DFT results

According to r²SCAN, CaCu3Mn2Ru2O12 [Pn-3] has a volume of 9.8 Å3/atom.

According to Boltzmann equation in r2SCAN+rVV10, Cd2TeSe [R3m] has an off-diagonal fraction κOD/κL at 300 K (BTE, r2SCAN) of 2.00 %, a ratio of κL in the most conductive direction to that in the least conductive at 300 K (Boltzmann transport, r²SCAN) of 1.02, a worst-direction phonon thermal conductivity kph at 300 K (Boltzmann transport, r2SCAN) of 3.49 W/mK, a mean phonon Γ/ω at 300 K (r2SCAN BTE) of 3.20 % and a Tr(κL)/3 at 300 K from DFT (r2SCAN) and the Boltzmann transport equation of 3.53 W/mK.

According to r2SCAN+rVV10, CdSb2Sn2 [R-3m, rhombohedral] has a bulk elastic modulus of 43 GPa.

According to r²SCAN, GaThSbO6 [P312] has a calculated smallest valence-to-conduction band separation at the same k-point of 4.53 eV.

According to r²SCAN, Ti5CN4 [R-3m] has a hyperbolic window width ΔE of 0.00 eV, a chroma in the L*a*b* color space of 26, a lightness in CIE L*a*b* colour space of 64, an a* (+ red, − green) of 23, a b* (yellowness/blueness) of 12 and a minimum plasma frequency over polarization directions of 6.11 eV.

According to r2SCAN+rVV10, CdPo [F-43m, cubic] has a net spin moment of 0.00 μB/atom.

According to r2SCAN+U, Mg2O3V [Immm, orthorhombic] (temperature: 300) has a Γ_4ph/Γ_total of heat-carrying phonons at 300 K (r2SCAN+U, BTE) of 6.5 % and a phonon mean free path at 50% cumulative lattice thermal conductivity at 300 K (BTE, r2SCAN+U) of 54.1 nm.

At the r2SCAN+rVV10 level, Rb2TlSbBr6 [Fm-3m] shows a net spin moment of 0.00 μB/atom.

At the r²SCAN level, InYbZn [P6_3/mmc, hexagonal] shows a G-modulus of 38 GPa and a tensile modulus of 92 GPa.

According to HSE06, Cs2Al2As2O7 [Imm2] has a calculated smallest valence-to-conduction band separation at the same k-point of 4.96 eV.

At the G0W0 from r2SCAN level, ordered MgGe0.5Si0.5N2 [Pmn2_1, orthorhombic] (start: r²SCAN) shows an energy of the minimum direct gap above Eg in r²SCAN-based G₀W₀ of 0.00 eV.

According to r2SCAN+rVV10, the BMgNaO3(1 1 1) surface [C2/c, monoclinic] has a specific surface energy of 1.17 J/m².